gaseous PMe2(NiPr2)⁺, doublet, cation of: (diisopropylamino)dimethylphosphine by ωB97X-D3(BJ) => net atomic charge of phosphorus in the Hirshfeld scheme 0.39 e, Hirshfeld fragment charge per coordinated methyl group 0.12 e, Hirshfeld charge on the diisopropylamido ligand 0.37 e, spin population (Hirshfeld) of the phosphorus atom 0.48, Hirshfeld spin population on each methyl ligand 0.07, Hirshfeld spin population on the diisopropylamido ligand 0.36